Calculated properties

Within LDA, orthorhombic Hf2N2Se (space group Immm) is found to have a longitudinal wave speed c_L in a polycrystal of 4.989 km/s, a S-wave velocity of the polycrystalline material of 2.667 km/s and an elastic Debye temperature θ_D of 346.5 K. Within PBEsol, cubic CaMgAgEu (space group F-43m) (remark: not the ground state) is found to have a total magnetic moment per atom of 1.80 Bohr magnetons per atom. Within PBEsol, rhombohedral In5Ga2Sb7 (space group R3m) (remark: without LO-TO splitting) is found to have a maximum zone-center phonon frequency (no LO-TO splitting) of 210 cm⁻¹. MgCd2ZnSe4 (space group P3m1) was studied in PET-MAD-S 1.6 (machine-learned potential), where its lowest q = 0 optical phonon frequency ν_opt (minus sign if imaginary) equals 31.46 cm⁻¹, its average κ_L at room temperature equals 4.962 W/(m·K), its lattice contribution to the thermal conductivity normal to the c axis at room temperature equals 5.421 W/(m·K), its phonon thermal conductivity along the c-axis at room temperature equals 4.044 W/(m·K) and its orientation-averaged phonon thermal conductivity at room temperature for isotopically pure material equals 5.105 W/(m·K). Within BEEF-vdW, tetragonal ZrIrGa5 (space group P4/mmm) is found to have a D(E) averaged from about 0.2 eV below to about 0.2 eV above E_F of 0.391 states/eV per atom. Nb3V2Cr (space group Cmmm) (+3.6% biaxial strain in the (001) plane) was studied in HSEsol, where its theoretical VBM–CBM gap equals 0.00 eV. rhombohedral Te2Se (space group R3m) (external pressure of 0.5 GPa) was studied in rev-vdW-DF2, where its lowest q = 0 optical phonon frequency ν_opt (minus sign if imaginary) equals 90.78 cm⁻¹, its average κ_L at room temperature equals 3.046 W/(m·K), its lattice contribution to the thermal conductivity normal to the c axis at room temperature equals 3.954 W/(m·K), its phonon thermal conductivity along the c-axis at room temperature equals 1.228 W/(m·K) and its orientation-averaged phonon thermal conductivity at room temperature for isotopically pure material equals 3.079 W/(m·K). Within mBJ, tetragonal MgCu2SiTe4 (space group I-42m) is found to have a harmonic mean of the directional hole effective masses of 0.391 m_0. Within r²SCAN, tetragonal K2MgGeSe4 (space group I-42m) (biaxial ε_∥ = +3.6%, (110) plane) is found to have a volume of 28.5 Å³/atom. trigonal Cd2OS (space group P3m1) (external pressure of 2 GPa) was studied in r²SCANh, where its theoretical minimum direct band gap equals 0.483 eV. Within r²SCAN, stannite Cu2CdSiTe4 (space group I-42m) is found to have a theoretical minimum direct band gap of 0.741 eV. NbVN2 (space group P3m1) was studied in PET-MAD-S 1.6 (machine-learned potential) (remark: without LO-TO splitting), where its maximum zone-center phonon frequency (no LO-TO splitting) equals 622 cm⁻¹. Within rev-vdW-DF2, trigonal HfSn3S3Se5 (space group P3m1) is found to have a CBM effective mass of 0.53 m_0. Within LDA, Mg2YAg (space group F-43m) (remark: without LO-TO splitting) is found to have a maximum zone-center phonon frequency (no LO-TO splitting) of 255 cm⁻¹. tetragonal CsMg4As3 (space group P4/mmm) was studied in r²SCAN, where its lowest q = 0 optical phonon frequency ν_opt (minus sign if imaginary) equals 41.70 cm⁻¹, its average κ_L at room temperature equals 2.565 W/(m·K), its lattice contribution to the thermal conductivity normal to the c axis at room temperature equals 3.438 W/(m·K) and its orientation-averaged phonon thermal conductivity at room temperature for isotopically pure material equals 2.630 W/(m·K). Within HSE06, CsNaMoCl6 (space group P312) is found to have a maximum local spin moment of 1.527 μ_B.